Computed values

formula & symmetry & system & functional & remark & result \\
\hline
Sm(OH)$_2$Cl & Pnma & - & DFT-r2SCAN & - & Sm rms displacement from equilibrium along a, ⟨u_a²⟩^(1/2), at 298 K 0.099 Å; b-axis RMS displacement of Sm at 298 K 0.067 Å; rms thermal displacement of Sm atoms parallel to c at 298 K 0.081 Å; O rms displacement from equilibrium along a, ⟨u_a²⟩^(1/2), at 298 K 0.097 Å; b-axis RMS displacement of O at 298 K 0.091 Å; rms thermal displacement of O atoms parallel to c at 298 K 0.091 Å \\
3R-NbSe$_2$ & R3m & - & r2SCAN+rVV10 & - & m(Nb) 0.54 μB \\
BaMg$_2$O$_3$ & Immm & for T = 600 K & DFT-r2SCAN & - & median free path of the heat carriers 3.6 nm; median v$_g$ (heat carriers) 3.3 km s⁻¹; κ-weighted median phonon relaxation time 1.4 ps \\
Sc$_4$RhIr$_2$ & R-3m & - & PBEsol+SOC & - & plasma frequency ω$_p$ 3.4 eV; RMS Fermi speed 0.38 ×10⁶ m/s; logarithmic average phonon frequency ω$_{log}$ 17 meV; coupling-weighted RMS phonon energy 21 meV; λ⟨(ħω)²⟩ 110 meV²; energy below which phonons contribute 50% of the EPC constant λ 18 meV \\
VSe & P6$_3$/mmc & - & DFT-r2SCAN & - & mean linear thermal expansivity at 1000 K 11.9 ×10⁻⁶ K⁻¹ \\
Li2MoO3(TeO3) & P21/c & - & DFT-r2SCAN & - & Li rms displacement from equilibrium along a, ⟨u_a²⟩^(1/2), at 298 K 0.119 Å; b-axis RMS displacement of Li at 298 K 0.131 Å; rms thermal displacement of Li atoms parallel to c at 298 K 0.124 Å; Mo rms displacement from equilibrium along a, ⟨u_a²⟩^(1/2), at 298 K 0.075 Å; b-axis RMS displacement of Mo at 298 K 0.082 Å; rms thermal displacement of Mo atoms parallel to c at 298 K 0.083 Å \\
L12 TiRh$_3$ & - & Ti 2p core-level photoemission, reference: titanium, in space group 194 & DFT-r2SCAN & - & binding energy E$_B$ (E$_F$ = 0) 454.26 eV; ΔBE 0.46 eV; core-level binding energy shift due to initial-state effects 0.35 eV; core-level shift due to final-state effects 0.11 eV \\
ullmannite-type BiIrSe & - & - & DFT-r2SCAN & - & conduction-band Fröhlich electron–phonon coupling constant 0.199; electron polaron binding energy 3.9 meV; electron-polaron mass m$_{pol}$ 0.38 m0; hole–LO-phonon Fröhlich coupling α$_h$ 0.196; hole polaron stabilization energy 3.8 meV; h⁺ polaron eff. mass 0.40 m0 \\
NaYMgWO$_6$ & P2$_1$ & negative charge carriers (e⁻) & r2SCAN+SOC & The electrons are so heavy that they may hop rather than move in bands, which the calculation assumes & S at carrier concentration 1e+18 cm⁻³ and T = 900 K -833 μV/K; S at carrier concentration 1e+19 cm⁻³ and T = 900 K -635 μV/K; S at carrier concentration 1e+20 cm⁻³ and T = 900 K -437 μV/K; S at carrier concentration 1e+21 cm⁻³ and T = 900 K -239 μV/K \\
Fe3C-type Pd$_3$Si & - & - & r2SCAN+SOC & The undoped crystal's own electrons and holes change the coefficient by 10 μV/K or more up to 10²¹ per cm³ at 300 K, up to 10²¹ at 600 K and up to 10²¹ at 900 K, and the second set's often at heavier doping and lower temperature too. Those values, of which some even have their sign reversed, hang on the overlap, and on giving electrons and holes the same relaxation time & intrinsic electrical conductivity in the a direction divided by the relaxation time at room temperature 120 ×10¹⁸ per Ω m s; intrinsic electrical conductivity in the a direction divided by the relaxation time at 600 K 120 ×10¹⁸ per Ω m s; intrinsic electrical conductivity in the a direction divided by the relaxation time at 900 K 130 ×10¹⁸ per Ω m s; σ$_b$/τ (undoped, 300 K) 180 ×10¹⁸ per Ω m s; σ$_b$/τ (undoped, 600 K) 180 ×10¹⁸ per Ω m s; σ$_b$/τ (undoped, 900 K) 190 ×10¹⁸ per Ω m s \\
Ag$_2$HgSiTe$_3$Se & Cm & - & r2SCAN+SOC & The undoped crystal's own electrons and holes change the coefficient by 10 μV/K or more up to 10¹⁸ per cm³ at 600 K and up to 10¹⁹ at 900 K, and the second set's often at heavier doping and lower temperature too. Those values, of which some even have their sign reversed, hang on the gap, and on giving electrons and holes the same relaxation time. r2SCAN usually makes a gap too narrow. HSE06 gives these bands a gap of 0.83 eV & intrinsic σ/τ along the most conductive axis at room temperature 0.00035 ×10¹⁸ per Ω m s; intrinsic σ/τ along the most conductive axis at 600 K 0.082 ×10¹⁸ per Ω m s; intrinsic σ/τ along the most conductive axis at 900 K 0.75 ×10¹⁸ per Ω m s; undoped σ/τ along the second-best conducting axis at room temperature 0.00014 ×10¹⁸ per Ω m s; undoped σ/τ along the second-best conducting axis at 600 K 0.033 ×10¹⁸ per Ω m s; undoped σ/τ along the second-best conducting axis at 900 K 0.30 ×10¹⁸ per Ω m s \\
K2InP2S7 & C2/m & - & r2SCAN+rVV10 & - & phonon cutoff frequency 637 cm⁻¹; highest zone-center longitudinal optical phonon frequency 636 cm⁻¹ \\
GaPOSe3 & P1 & - & DFT-r2SCAN & signs depend on the cell's orientation & piezoelectric charge coefficient d11 3.3 pC/N; piezoelectric charge coefficient d12 4.0 pC/N; piezoelectric charge coefficient d13 -2.6 pC/N; piezoelectric charge coefficient d14 1.1 pC/N; piezoelectric charge coefficient d15 -0.9 pC/N; piezoelectric charge coefficient d16 -2.2 pC/N \\
BaAg$_2$SiTe$_3$Se & P1 & p-type conduction & HSE06+SOC & - & S at carrier concentration 1e+18 cm⁻³ and T = 600 K 431 μV/K; S at carrier concentration 1e+19 cm⁻³ and T = 600 K 244 μV/K; S at carrier concentration 1e+20 cm⁻³ and T = 600 K 89 μV/K \\
Pb$_2$O(OH)I & C2/m & negative charge carriers (e⁻) & r2SCAN+SOC & - & maximum PF/τ at room temperature 7.0 ×10¹⁰ W/(m K² s); maximum PF/τ at 600 K 19 ×10¹⁰ W/(m K² s); maximum PF/τ at 900 K 28 ×10¹⁰ W/(m K² s) \\
La$_2$YScO$_6$ & P2$_1$/c & for T = 300 K & DFT-r2SCAN & - & lattice contribution to the thermal conductivity along a within one grain of size 100 nm 2.0 W/mK; intragrain lattice thermal conductivity along b for a grain size of 100 nm 1.9 W/mK; lattice thermal conductivity along the c axis within a single 100 nm grain 2.0 W/mK \\